Simulation summary

ZrC (Fm-3m, No. 225), nickel atom occupying a zirconium lattice site, rich limits set by the pure elements or spontaneous vacancies, ignoring other compounds | r2SCAN meta-GGA (remark: not checked against measurements) | defect formation energy of dissolved Ni, Zr-rich chemical potentials, bulk Ni reference 5.23 eV | defect formation energy of dissolved Ni, C-rich chemical potentials, bulk Ni reference 4.09 eV
the gas-phase oxidative addition Ir(C2H4)Cp + CH4 → IrH(C2H4)(CH3)Cp | ωB97X-D3(BJ) | Hirshfeld atomic charge q(Ir) in the product 0.19 e
substitutional C on the Si site near the Al2O3/4H-SiC(0001) interface, 1.0 Å into the 4H-SiC from interface 1, the Si face, (0001), of 4H-SiC against Al2O3, at a site bonded to 3 C + 1 O | TASK (remark: one site in one model; includes a wider rearrangement of the stack; not converged with the cell's size; an unsure charge correction; the same calculation in HSE06 missed its lab check) | disproportionation energy U_eff for 2 D^q → D^(q+1) + D^(q−1), q = -1 -1.97 eV
shorted MFM capacitor with a Pca21 HfO2(001) ferroelectric layer and LaNiO3(001) electrodes (NiO2 termination), 8 cation planes thick, cubic perovskite LaNiO3 strained to fit the film, abrupt single-domain model, polarization counted from cubic fluorite | PBEsol with a finer k-mesh on r2SCAN+rVV10 geometries (remark: the same calculation in HSE06 missed its lab check; the electrode is strained by up to 6.6%; an electrode reconstructed; sensitive to spin; a band edge is near the Fermi level in r2SCAN+rVV10, so carriers may spill into the film) | p-type Schottky barrier with polarisation pointing away from the interface 0.18 eV | hole SBH at the interface on the head side of the polarization vector 0.16 eV
gaseous SiH2(NMe2)2, name: bis(dimethylamino)silane | binary-encounter-Bethe (BEB) theory on G0W0 levels//ωB97X-D3(BJ) (remark: not checked against measurements) | Maxwellian-averaged ionization rate coefficient at an electron temperature of 2 eV 6.5e-16 m³/s | Maxwellian-averaged ionization rate coefficient at an electron temperature of 3 eV 4.7e-15 m³/s | Maxwellian-averaged ionization rate coefficient at an electron temperature of 5 eV 2.9e-14 m³/s | Maxwellian-averaged ionization rate coefficient at an electron temperature of 10 eV 1.5e-13 m³/s
GaN, pair made of a missing gallium atom and an iron atom occupying a gallium lattice site, net spin 3 μB at charge +1 and 2 μB at charge 0 | HSE06 hybrid DFT (remark: the spin is unsure; may be a broken-symmetry spin state; such energies were too low in their lab check) | vertical emission energy for radiative electron capture at charge state +1 2.13 eV | vertical optical ionization energy, electron to the conduction band, initial charge state 0 2.98 eV | vertical transition energy for radiative hole capture, initial charge state 0 0.24 eV | vertical absorption energy for exciting a valence band electron to the defect at charge +1 1.08 eV
Mn ad-cluster of 2 atoms on a freestanding MoS2 sheet one layer thick, lacking one in 16 of its top S atoms, unreacted with the surface | r2SCAN+rVV10 (remark: this method missed its lab check; only one of the forms has an atom in the vacancy; the heaped form may be barely stable, or a saddle; its magnetic state differs between methods; the flat form isn't level) | total energy difference, heaped or upright configuration minus flat-lying configuration 2.61 eV
ferroelectric Pca2_1 Hf0.5Zr0.5O2(001) film sandwiched between W(110) electrodes under short-circuit conditions, 8 cation planes thick, ordered alloy, bcc W strained to fit the film, abrupt single-domain model, polarization counted from cubic fluorite, with 1 O added for each outermost cation at its top interface, polarized away from the top interface | TASK on r2SCAN+rVV10 geometries (remark: not checked against measurements) | out-of-plane electric field E_film (negative if opposed to the polarization P) -0.4 MV/cm